Calculated properties

compound  system  method  remark  segregation energy from the film's middle (negative if favorable) [eV per La]
freestanding (001)-oriented monoclinic Hf0.5Zr0.5O2 (P21/c) thin film with a thickness of 6 cation layers  Hf and Zr in alternate planes, 2×1 cell, bare, doped with 1 La for Hf and 1 F for O per 53 Å² cell, dopants in the second cation layer at the face with the lower vacuum level before doping  one-shot HSE06 on r²SCAN+rVV10 orbitals and geometries  the same calculation in r2SCAN+rVV10 missed its lab check  -0.413
freestanding (-111)-oriented monoclinic HfO2 (P21/c) thin film with a thickness of 6 cation layers  with 2 H2O taken up on each face, doped with 1 La for Hf and 1 interstitial H per 44 Å² cell, dopants in the outermost cation layer  r²SCAN on r²SCAN+rVV10 geometries  the same calculation in r2SCAN+rVV10 missed its lab check  -1.746
unsupported 8-cation-layer slab model of the (01-12) surface of α-Al2O3 (corundum, R-3c)  indexed on a 4.8 × 4.8 × 13.0 Å cell, 2×2 cell, bare, doped with 1 La for Al per 97 Å² cell, dopants in the outermost cation layer  r²SCAN+rVV10  this method missed its lab check  -4.894
freestanding (001)-oriented monoclinic ZrO2 (P21/c) thin film with a thickness of 6 cation layers  2×1 cell, bare, doped with 1 La for Zr and 1 F for O per 54 Å² cell, dopants in the second cation layer  PBEsol on r²SCAN+rVV10 geometries  the same calculation in r2SCAN+rVV10 missed its lab check  -0.399